When CoSi (space group P2_13, cubic) is calculated with RPBE on rescaled r²SCAN geometries (remark: not checked against measurements), the bulk Sharvin conductance per unit area in the [100] direction at 300 K is 0.0754 ×10¹⁵ S/m².
When Ni2Si (space group Pnma, orthorhombic) is calculated with RPBE on rescaled r²SCAN geometries (remark: not checked against measurements), the bulk Sharvin conductance per unit area in the [010] direction at 300 K is 0.645 ×10¹⁵ S/m².